Computed values

Within HSE, the (001) surface of Ca2Ge in Pnma (ending in Ca over Ge, from the bulk band edges) is found to have an EA of 1.91 eV.
Within r2SCAN+rVV10, rhombohedral ordered Cd0.75Zn0.25Br2 in No. 166 is found to have a calculated 1L band gap of 4.01 eV.
Tellurium at the iodine position in rhombohedral SbI3 was studied in r2SCAN+rVV10 with HSE06 band edges (remark: further charges may be stable), where its (0/−1) CTL above the VBM equals 0.73 eV and its (0/−1) CTL below the CBM equals 1.88 eV.
the hexagonal Al3Ag2Sr (10-10) surface in No. 191 (SrAl-terminated, with Ag beneath) was studied in r²SCAN, where its work function φ equals 3.06 eV.
A phosphorus-on-cadmium antisite defect in tetragonal CdSiP2 in No. 122 was studied in r2SCAN with HSE06 band edges, where its luminescence band width at 300 K for capture of a hole by the defect with charge 0 equals 0.34 eV.
Within r²SCAN, the hexagonal Nb3Bi2S6 (10-10) surface in No. 193 (terminated by a half-occupied layer of NbS2, with BiNbS2 beneath) is found to have an E_surf of 1.09 J/m2.
N on O's site in brookite TiO2 in Pbca (site 8c at 0.18 0.51 0.35) was studied in r2SCAN with HSE06 band edges (remark: further charges may be stable), where its zero-phonon line energy E_ZPL for capture of an electron by the defect with charge 0 equals 2.26 eV, its lattice relaxation energy for electron capture by the 0 charge state equals 1.01 eV, its ⟨ħω⟩ (e⁻ capture, initial q = 0) equals 66 meV, its lower bound on the electron–phonon coupling strength (Huang–Rhys S) for electron capture at defect charge 0 equals 15.4, its classical electron capture barrier for charge state 0 equals 0.39 eV and its photoluminescence peak energy for radiative recombination of a conduction-band electron with the defect in charge state 0 equals 1.25 eV.
the tetragonal Ga10IrLa2 (101) surface in No. 139 (Ga-terminated, with Ga, Ga, Ga and La beneath) was studied in r²SCAN, where its work function φ equals 4.16 eV.
Within r2SCAN with HSE06 band edges, a missing oxygen atom in cubic Zr2La2O7 in No. 227 (site 48f at 0.42 0.12 0.12) (remark: further charges may be stable) is found to have a no. of unpaired electrons for defect charge +2 of 0.00, a no. of unpaired electrons for defect charge +1 of 1, a no. of unpaired electrons for defect charge 0 of 0.00 and a no. of unpaired electrons for defect charge -1 of 1.
Within r²SCAN, a neutral missing silicon atom in monoclinic Pd3NiSi4 in No. 11 (site 2e at 0.18 0.25 0.46, Si-rich) is found to have a ΔE_f of 0.51 eV.
the hexagonal Al2NiZr6 (0001) surface in No. 189 (Zr3Ni-terminated, with Zr3Al2 beneath) was studied in r²SCAN, where its work function φ equals 3.31 eV.
Within r²SCAN, a dilute solid solution of yttrium in C54-TiSi2 (remark: it replaces Ti) is found to have an enthalpy of solution at saturation of 2.68 eV and a ΔV of 16.0 Å³ per solute atom.
Within HSE, niobium at the tungsten position in rhombohedral WMg3O6 in No. 148 (site 3a at 0 0 0) is found to have a (+1/−1) CTL above the VBM of 0.89 eV and a (+1/−1) CTL below the CBM of 3.92 eV.
Within r2SCAN with HSE06 band edges, Dy on Ca's site in CaCrO4 in I41/amd (remark: further charges may be stable; Its formation energy is below zero at every Fermi level, so either the crystal takes up this defect in bulk, or a competing phase that would limit it isn't listed) is found to have a ZPL position for hole capture by a center of charge 0 of 2.57 eV, a Franck-Condon shift d_FC for capture of a hole by a center of charge 0 of 0.84 eV, an avg. phonon energy (h⁺ capture at q = 0) of 82 meV, a lower bound on the HR factor for hole capture at charge 0 of 10.3, a crossing-point barrier for nonradiative multiphonon hole capture by the center in charge state 0 of 0.88 eV and an emission peak energy for radiative hole capture in charge state 0 of 1.72 eV.
Iron at the indium position in tetragonal In2GeSe in No. 122 (in the growth that favours it most) was studied in r2SCAN+rVV10 with HSE06 band edges (remark: further charges may be stable), where its energy of formation for net charge 0 with the electron chemical potential at the VBM equals 1.68 eV and its energy of formation for net charge -1 with the electron chemical potential at the VBM equals 2.38 eV.
Within r2SCAN with HSE06 band edges, O vacancy in Na2PdO2 in Immm is found to have a ZPL position for hole capture by a center of charge -1 of 2.34 eV, a Franck-Condon shift d_FC for capture of a hole by a center of charge -1 of 0.59 eV, an avg. phonon energy (h⁺ capture at q = -1) of 48 meV, a lower bound on the HR factor for hole capture at charge -1 of 12.1, a crossing-point barrier for nonradiative multiphonon hole capture by the center in charge state -1 of 1.31 eV and an emission peak energy for radiative hole capture in charge state -1 of 1.75 eV.
Within r²SCAN, the CrB-type NbB (001) surface (NbB-terminated, with NbB beneath) is found to have a displacement of surface niobium atoms away from the middle of the slab of -0.07 angstrom and a displacement of surface boron atoms away from the middle of the slab of -0.13 angstrom.
Si vacancy in breyite (CaSiO3) in P-1 (site 2i at 0.27 0.77 0.98) was studied in r2SCAN with HSE06 band edges (remark: further charges may be stable), where its (−1/−2) CTL above the VBM equals 3.66 eV, its (−1/−2) CTL below the CBM equals 2.93 eV, its (−2/−3) CTL above the VBM equals 4.13 eV, its (−2/−3) CTL below the CBM equals 2.47 eV, its (−3/−4) CTL above the VBM equals 4.31 eV and its (−3/−4) CTL below the CBM equals 2.28 eV.
Within r²SCAN, the tetragonal In2Pt8As (101) surface in No. 123 (terminated by a half-occupied layer of Pt, with Pt and Pt beneath) is found to have a displacement of surface platinum atoms away from the middle of the slab of -0.29 angstrom.
Within r2SCAN with HSE06 band edges, a missing silicon atom in monoclinic La2SiO5 (in the growth that favours it most) (remark: further charges may be stable) is found to have an energy of formation for net charge +3 with the electron chemical potential at the VBM of 0.02 eV, an energy of formation for net charge +2 with the electron chemical potential at the VBM of 0.79 eV, an energy of formation for net charge +1 with the electron chemical potential at the VBM of 2.35 eV, an energy of formation for net charge 0 with the electron chemical potential at the VBM of 3.89 eV, an energy of formation for net charge -1 with the electron chemical potential at the VBM of 6.18 eV and an energy of formation for net charge -2 with the electron chemical potential at the VBM of 8.35 eV.
Within r²SCAN, a dilute solid solution of yttrium in purple plague (Al2Au) (remark: it replaces Al; with a chemical potential of -0.63 eV for the replaced atom) is found to have a solution energy E_sol (elemental solute reference) of -0.24 eV.
Within HSE, the triclinic ordered Ga1.75Al0.25O3 (010) surface in No. 2 (O-terminated, with Ga, O, Ga, 2 O, Ga, O, Ga, O, O and Al beneath, from the bulk band edges) is found to have an EA of 4.26 eV.
Within r2SCAN+rVV10 with HSE06 band edges, Te on Bi's site in BaMg2Bi2 in P-3m1 (in the growth that favours it most) is found to have an energy of formation for net charge +1 with the electron chemical potential at the VBM of -0.34 eV and an energy of formation for net charge 0 with the electron chemical potential at the VBM of 0.77 eV.
The (10-17) surface of GeAs2Se4 in R-3m (ending in half a plane of GeAs2Se2 over Se) was studied in r2SCAN+rVV10, where its displacement of surface arsenic atoms away from the middle of the slab equals -0.23 angstrom, its displacement of surface selenium atoms away from the middle of the slab equals 0.02 angstrom and its displacement of surface germanium atoms away from the middle of the slab equals -0.06 angstrom.